compound; system; theory; remark; a_iso(²⁷Al) [MHz]; b(²⁷Al) = (A_∥ − A_iso)/2 [MHz]
wurtzite AlN; H_i–Ca_Al complex, charge +1, spin 1/2, about C1 symmetry, nucleus: Al with 4 N at 1.85 to 1.91 Å, 1.91 Å from the atom with the most spin; DFT-HSE06; the isotropic part lacks core polarization; -28.1; 0.90